Computed values

Q: What does r²SCAN give for Rb2Zn(SeO3)2 (space group #166)?
A: The electron DOS mass mde is 0.70 m_e, the conduction band effective density of states Nc at 300 K is 1.5e+19 cm^-3, the ΔE to next CB is 0.42 eV, the effective mass (holes) is 7.8 m_e, the density-of-states mass md* for holes is 16 m_e and the valence band effective density of states Nv at 300 K is 1.5e+21 cm^-3.

Task: estimate the r²SCAN+U result for U2NpO6 (space group P-3m1).
Answer: electron DOS mass mde 4.5 m_e, conduction band effective density of states Nc at 300 K 2.4e+20 cm^-3, spacing of the two lowest conduction bands in the spin channel of the CBM 0.08 eV, separation between the spin-up and spin-down conduction band minima 0.91 eV, effective mass (holes) 5.2 m_e and density-of-states mass md* for holes 3.2 m_e

Q: What does r²SCAN give for Ba3ZnIrO6 (space group #15)?
A: The electron DOS mass mde is 5.1 m_e, the conduction band effective density of states Nc at 300 K is 2.9e+20 cm^-3, the spacing of the two lowest conduction bands in the spin channel of the CBM is 0.00 eV, the separation between the spin-up and spin-down conduction band minima is 2.15 eV, the effective mass (holes) is 2.8 m_e and the density-of-states mass md* for holes is 2.1 m_e.

Q: What does r²SCAN+U give for Li5NiSi2O8 (space group #5)?
A: The electron DOS mass mde is 13 m_e, the conduction band effective density of states Nc at 300 K is 1.2e+21 cm^-3, the spacing of the two lowest conduction bands in the spin channel of the CBM is 0.02 eV, the separation between the spin-up and spin-down conduction band minima is 3.95 eV, the effective mass (holes) is 7.8 m_e and the density-of-states mass md* for holes is 9.3 m_e.